Simulation summary

orthorhombic VPd2 in Immm, no. 71, (010) in-plane biaxial strain of +2% by r2SCAN+SOC → calculated band gap 0.00 eV